Computed values

Sn3Cd2SeTe4 (R3m), at the lattice parameters of Sn3Zn2SeTe4 by GGA-PBEsol → average distance from each atom to its closest neighbor 2.959 Å, avg. NN distance at the Cd site (6 neighbors) 2.949 Å
lanthanum oxyorthosilicate (La2SiO5) (C2/c), (001)-plane biaxial strain: +3%, cell clamped out of plane by r²SCAN → average distance from each atom to its closest neighbor 1.928 Å, minimum first-shell coordination distance d_min of Si 1.641 Å, largest Si–ligand distance in the first coordination shell 1.661 Å
C7H8N4Te (P2_1), (010)-plane biaxial strain: -3%, cell clamped out of plane by HSE06+D3 → average distance from each atom to its closest neighbor 1.206 Å, minimum first-shell coordination distance d_min of C 1.081 Å, largest C–ligand distance in the first coordination shell 1.416 Å
PtSn4-type IrSn4, (010)-plane biaxial strain: -3.6%, cell clamped out of plane by r²SCAN → average distance from each atom to its closest neighbor 2.714 Å, minimum first-shell coordination distance d_min of Ir 2.714 Å, largest Ir–ligand distance in the first coordination shell 2.716 Å
HgPbF6 (mercury lead fluoride) (R-3), at the lattice parameters of HgRhF6 by r²SCAN → average distance from each atom to its closest neighbor 2.089 Å, avg. NN distance at the Pb site (6 neighbors) 2.064 Å
Lu3HfN4 (lutetium hafnium nitride) (Cmmm), at the lattice parameters of Y3HfN4 by r²SCAN → average distance from each atom to its closest neighbor 2.354 Å, avg. NN distance at the Lu site (6 neighbors) 2.414 Å
NbCdI4 (niobium cadmium iodide) (C2/m), +1.5% shear, axes [001] and [010] by r2SCAN+D3(BJ) → average distance from each atom to its closest neighbor 2.853 Å, minimum first-shell coordination distance d_min of Cd 3.016 Å, largest Cd–ligand distance in the first coordination shell 3.070 Å
Au5Sn (R32), -4.5% biaxial strain in the (11-20) plane, other dimensions held by r²SCAN → average distance from each atom to its closest neighbor 2.824 Å, minimum first-shell coordination distance d_min of Sn 2.828 Å, largest Sn–ligand distance in the first coordination shell 2.945 Å
Pb2GeHgTe4 (Cmmm), on the lattice of Pb2SnHgTe4 by r²SCAN → average distance from each atom to its closest neighbor 3.133 Å, avg. NN distance at the Ge site (6 neighbors) 3.113 Å
InGaAl4Se6 (indium gallium aluminum selenide) (Cm), +2.25% shear, axes [010] and [001] by HSE06+D3 → average distance from each atom to its closest neighbor 2.448 Å, minimum first-shell coordination distance d_min of Ga 2.490 Å, largest Ga–ligand distance in the first coordination shell 2.506 Å
CuFeCoSnGe (Pmma), moments alternating up-down-up-down by GGA-PBEsol → average distance from each atom to its closest neighbor 2.465 Å
Y3B (R-3m), on the lattice of Y3C by r²SCAN → average distance from each atom to its closest neighbor 2.833 Å, avg. NN distance at the B site (6 neighbors) 2.577 Å
Cd3BiCl3 (cadmium bismuth chloride) (Pm) by r²SCAN → average distance from each atom to its closest neighbor 2.591 Å, lattice parameter along the a axis 6.642 Å, cell length b 4.817 Å, cell parameter along the c axis 7.293 Å, lattice angle β of the conventional cell 102.2 degrees
WCr10 intermetallic (C2/m), (010)-plane biaxial strain: +1%, cell clamped out of plane by r²SCAN → average distance from each atom to its closest neighbor 2.469 Å, minimum first-shell coordination distance d_min of W 2.543 Å, largest W–ligand distance in the first coordination shell 2.944 Å
RhSi2 (Fm-3m), on the lattice of RhGe2 by r²SCAN → average distance from each atom to its closest neighbor 2.549 Å, avg. NN distance at the Si site (4 neighbors) 2.549 Å
C4H6N4O3Se2 (P-1), on the lattice of C4H6N4O3S2 by r2SCAN+D3(BJ) → average distance from each atom to its closest neighbor 1.259 Å, average distance from the Se site to its first coordination shell 1.777 Å